First-principles data

* F-43m AlAs host with zinc incorporated at 1.56% of the aluminum lattice positions (3.4×10²⁰ cm⁻³), periodic array of neutral dopants, at the undoped r2SCAN lattice, no spin-orbit coupling: r2SCAN (remark: not checked against measurements) doping-induced shift of the lowest VBM-derived level -0.271 eV, spectral weight of the lowest VBM-derived level 12 %, energy of the second-lowest VBM-derived level in the doped crystal relative to the undoped VBM 0.080 eV, spectral weight w of the second-lowest-lying state split from the VB edge 87 %
* reaction in water in which H₂O₂ oxidizes the Si–H bond of Si(SiH₃)₂(OH)–H (a molecular model of silicon), 3 further explicit waters, etchant at 1 mol/L, multistep oxidation: LC-ωPBE-D3(BJ)/SMD//B3LYP-D4 (remark: this method missed its lab check; in ωB97M-V/SMD it lies below a neighboring minimum, so is no barrier from that side) Gibbs free energy of the first transition state (Si-O bond formation and H transfer) relative to the separated reactants at 25 °C 72.4 kJ/mol
* monoclinic ZrO₂ (P2₁/c), vanadium atom occupying a zirconium lattice site, charge +2, spin 1/2, about C1 symmetry, nucleus: O with 4 Zr at 2.15 to 2.30 Å, 2.54 Å from the atom with the most spin: HSE06 (remark: a lower, rearranged state exists) net p-electron spin within the atom's projector augmented-wave sphere 0.017 electrons
* gaseous RhH(PF3), name: hydrido(trifluorophosphine)rhodium: binary-encounter-Bethe (BEB) theory on G0W0 levels//ωB97X-D3(BJ) (remark: not checked against measurements) maximum total electron ionization cross section σ_max 13.7 Å², electron ionization (EI) cross-section peak energy 88 eV
* amorphous InGaZnO₄ capped with amorphous Al₂O₃, O atom (bonded to 2 Ga at 1.83 to 1.87 Å and 1 Zn at 2.04 Å; 2.1 Å from the defect's centre; 2.2 Å into the amorphous InGaZnO4 from the interface) at an O vacancy (charge +2; 3.9 Å into the amorphous InGaZnO4 from the interface) in a stack: PBEsol ΔSCF on HSE06 geometries (remark: atoms' shifts narrowly missed their lab check; one small model of the interface; includes a wider rearrangement of the stack; an unsure alignment) O 1s chemical shift from the average binding energy in the bulk-like region of the amorphous InGaZnO₄ in the absence of the defect 0.88 eV, initial-state O 1s CLS vs. the mean line of the defect-free a-InGaZnO₄ interior 0.62 eV, final-state relaxation component of the oxygen 1s photoemission shift from the average line inside the amorphous InGaZnO₄ before the defect is introduced 0.26 eV
* amorphous In-Ga-Zn-O (In:Ga:Zn = 1:2:1), O atom (bonded to 1 In and 2 Ga; 2.98 Å from the defect) at an O vacancy (charge +2; the missing O was bonded to 2 In, 1 Ga and 1 Zn; nearest metals Ga at 2.1 Å, In at 2.3 Å, Zn at 2.6 Å, In at 3.1 Å and Zn at 3.3 Å): HSE06 on r2SCAN geometries (remark: such values missed their lab check; a learned potential made the glass) electric quadrupole coupling constant C_Q of the O-17 nucleus 5.91 MHz
* ZnF2(101), reaction ZnCl* + F* + HCl(g) → ZnCl2* + HF(g) at a top Zn atom (originally bonded to 5 F), 1.32 nm² cell: ωB97M-V//r2SCAN+rVV10 (remark: not checked against measurements; a state may be metastable) ΔE_uptake of the ligand -0.29 eV
* non-crystalline Ga₂O₃, Ga atom (with a share of the trapped electrons; neighbours O at 1.89, 1.91 and 2.00 Å; nearest metal Ga at 2.46 Å; 2.48 Å from the defect) at interstitial H (charge -1; as a hydroxyl; nearest metals Ga at 2.5 Å, Ga at 2.6 Å, Ga at 3.1 Å, Ga at 3.1 Å and Ga at 3.2 Å): r2SCAN (remark: such values missed their lab check; a learned potential made the glass; metals trap two of the electrons; includes a lasting rearrangement of the glass) ⁷¹Ga QCC (C_Q) 30.6 MHz, asymmetry parameter η of the electric field gradient tensor 0.48
* diamond cubic Si (Fd-3m), Au on Si's site next to interstitial Cr, charge 0, spin 3/2, about C3v symmetry, nucleus: Cr with 9 Si at 2.51 to 2.75 Å and 1 Au at 2.61 Å, part of the defect and with the most spin: r2SCAN on HSE06 geometries (remark: not checked against measurements; may be spin-contaminated; sensitive to the k-mesh) ⁵³Cr quadrupole coupling constant 7.41 MHz
* β-phase Si₃N₄ (0001) surface functionalized with fluorine at 6.0 atoms/nm² and NH at 6.0 groups/nm², etch step (*N)2SiF2 + HF(g) + NH3(g) → (*N)SiF3 + *NH + NH3(g) (HF breaking the Si-N back bond, with NH3 as the proton's relay; once the site has reacted with 1 HF; the site also has a dative bond to *NH2), 1.50 nm² cell: r2SCAN+rVV10 (remark: one edge is a state of the slab's back) position of the slab's highest filled level prior to reaction, with the vacuum level set to zero -6.47 eV, vacuum-aligned LUMO level of the starting slab -1.90 eV
* uncovered Cu(100) surface, reaction H2O → OH* + H* (dissociative adsorption), 1.01 nm² cell: r2SCAN+rVV10 zero-point correction to Ea from the adsorbed state -0.20 eV, change in the transition-state energy on including ZPE, versus separated reactants -0.13 eV, zero-point energy correction to the adsorption energy before reaction 0.06 eV, zero-point correction to ΔE_rxn, from the separated reactants to the product -0.11 eV
* α-cristobalite SiO2(101) with 4.9 single silanols per nm², reaction O-SnMe3* + H2O → O-SnMe2(OH)* + CH4 (co-reactant's ligand exchange; following O-H* + SnMe4 → O-SnMe3* + CH4; the grafted Sn is bonded to one O of the surface), 1.63 nm² cell: HSE06-D3(BJ)//r2SCAN+rVV10 with a ωB97M-V cluster correction (remark: not checked against measurements) adsorption energy prior to reaction (negative values indicate binding) -0.73 eV, reaction energy from separated reactants to separated products -0.84 eV, ΔE (separated reactants → adsorbed products, before desorption) -0.95 eV, volatile by-product desorption energy 0.11 eV
* gaseous ZrCl2(NEt2), name: dichloro(diethylamido)zirconium: G0W0@ωB97X-D3(BJ)//ωB97X-D3(BJ) (remark: not checked against measurements) BE of occupied level 13 (levels counted from the highest, degeneracies grouped) 14.8 eV, BE of occupied level 14 (levels counted from the highest, degeneracies grouped) 16.2 eV, BE of occupied level 15 (levels counted from the highest, degeneracies grouped) 16.6 eV, BE of occupied level 16 (levels counted from the highest, degeneracies grouped) 19.5 eV, BE of occupied level 17 (levels counted from the highest, degeneracies grouped) 21.1 eV, BE of occupied level 18 (levels counted from the highest, degeneracies grouped) 23.3 eV
* MgO (magnesium oxide), nickel atom occupying a magnesium lattice site, charge +2: r2SCAN (remark: such values missed their lab check) mean initial-state O 1s binding energy shift of 6 atoms at 1.9 Å from the defect centre, relative to the pristine crystal 2.04 eV
* InP (indium phosphide), phosphorus-on-indium antisite defect complexed with a nitrogen atom occupying a phosphorus lattice site, charge 0, C3v symmetry, atom: the defect's N, with 3 In as neighbours: r2SCAN (remark: further local modes may be missing) largest eigenvalue of the on-site force-constant matrix (all other atoms held fixed) 16.9 eV/Å², on-site IFC (intermediate axis, other atoms fixed) 16.8 eV/Å², on-site force constant along the softest direction (all other atoms fixed) 1.78 eV/Å²
* bare GaN(10-10), reaction TiCl4 → TiCl3* + Cl* (dissociative adsorption), 0.99 nm² cell: r2SCAN+rVV10 ε_HOMO of the starting slab relative to the vacuum level -5.87 eV, E_LUMO − E_vac of the slab before reaction -3.96 eV
* α-Al2O3 (R-3c), Ru on Al's site, charge +1, spin 1, about C1 symmetry, nucleus: O with 3 Al at 1.85 to 2.00 Å and 1 Ru at 1.96 Å, 1.96 Å from the atom with the most spin: DD-PBE0 on HSE06 geometries Fermi contact hyperfine coupling a_iso of ¹⁷O -3.79 MHz, anisotropic ¹⁷O hyperfine coupling constant b (A∥ = a + 2b) -6.13 MHz, ¹⁷O quadrupole coupling constant -3.79 MHz, Voronoi spin population of the atom 0.060 electrons
* amorphous In-Ga-Zn-O (In:Ga:Zn = 3:1:1), Zn atom (with a share of the trapped electrons; neighbours O at 1.96 and 2.06 Å; nearest metal Zn at 2.51 Å; 1.87 Å from the defect) at an O vacancy with one H 2.1 Å away (charge -1; as H on metal; the missing O was bonded to 1 In and 3 Zn; the metals nearest to the vacant site are Zn at 1.6 Å, Zn at 1.9 Å, In at 2.0 Å, Zn at 2.7 Å and Zn at 3.3 Å): HSE06 on r2SCAN geometries (remark: such values missed their lab check; a learned potential made the glass; it may ionize in a larger cell; metals trap two of the electrons, and in HSE06 such forms are almost never as stable as charge +1) ⁶⁷Zn quadrupolar coupling constant C_Q 37.9 MHz, asymmetry parameter η of the electric field gradient tensor 0.59
* amorphous indium zinc oxide with an atomic In:Zn ratio of 1:3, O atom (of those within 4 Å) whose 1s level changes most at interstitial H (charge -1): HSE06 on r2SCAN geometries (remark: such values missed their lab check; a learned potential made the glass; some sites may ionize in a larger cell; some sites aren't minima in HSE06; some sites include a lasting rearrangement of the glass; most sites probably have a lower form) ¹⁷O NQCC magnitude abs(C_Q), averaged over the 5 sites where it is bonded to 4 Zn 2.94 MHz
* Mo(110), with half a layer of O in threefold hollows (2×1), O atom (bonded to Mo, and to 3 Mo of the surface) of intact adsorbed MoOCl4, coverage 0.89 per nm²: RPBE ΔSCF on r2SCAN+rVV10 geometries (remark: not checked against measurements; partly dissociated, with a bond stretched by over 18%; at best metastable, as a reacted form is lower) O 1s BE shift (after adding the work function of the surface without adsorbates, reference: O attached to Mo in MoOCl₄ vapor) -3.29 eV
* amorphous In-Ga-Zn-O (In:Ga:Zn = 1:1:2), O atom (bonded to 2 Ga and 1 Zn; 3.30 Å from the defect) at an O vacancy (charge +2; the missing O was bonded to 2 In and 1 Ga; nearest metals In at 2.3 Å, In at 2.3 Å, Ga at 3.2 Å, Ga at 3.3 Å and Ga at 3.3 Å): r2SCAN (remark: not checked against measurements; a learned potential made the glass; includes a lasting rearrangement of the glass; without the cell's charged background, about 0.2 eV higher per unit of positive charge; with the core hole its sign may differ) O 1s binding energy shift in the initial-state approximation, relative to the O mean in the pristine film 0.76 eV, initial-state O 1s core-level binding energy shift relative to the same atom in the defect-free structure 0.20 eV
* amorphous indium gallium oxide with an atomic In:Ga ratio of 1:2, O atom (bonded to 3 Ga; 2.99 Å from the defect) at an O vacancy (charge 0; the missing O was bonded to 1 In and 2 Ga; nearest metals Ga at 1.7 Å, In at 1.8 Å, Ga at 2.4 Å, Ga at 3.4 Å and Ga at 3.4 Å): LAK on r2SCAN geometries (remark: such values missed their lab check; a learned potential made the glass; it may ionize in a larger cell) electric quadrupole coupling constant C_Q of the O-17 nucleus 5.73 MHz
* a (111) superlattice of perovskite SrTiO3 and BaZrO3, 2 and 2 cation planes in turn, stress-free, space group P1, pseudocubic axes a ≤ b ≤ c: PBEsol on r2SCAN+rVV10 geometries (remark: not checked against measurements) site-averaged aa component of the Sr Born effective charge tensor 2.55 e, mean Born effective charge Z*bb of Sr 2.55 e, mean cc component of the Born effective charge tensor of Sr 2.55 e, site-averaged aa component of the Ba Born effective charge tensor 2.75 e, mean Born effective charge Z*bb of Ba 2.75 e, mean cc component of the Born effective charge tensor of Ba 2.75 e
* the aqueous oxidation of the Si-Ge bond of SiH(GeH3)(OH)-GeH3 (a cluster model of SiGe) by ClO⁻, 3 further explicit waters, etchant at 1 mol/L, one-step oxidation: LC-ωPBE-D3(BJ)/SMD//B3LYP-D4 (remark: this method missed its lab check) relative Gibbs energy of the pre-reactive complex (25 °C, separated reactants as zero) 19.5 kJ/mol, Gibbs energy of the transition state relative to the separated reactants (Si-O forms, Ge-O forms, Si-Ge breaks and O-Cl breaks, 25 °C) 47.3 kJ/mol, relative free energy of the product complex (PC) at 25 °C, with the sum of the isolated reactants set to zero -410.6 kJ/mol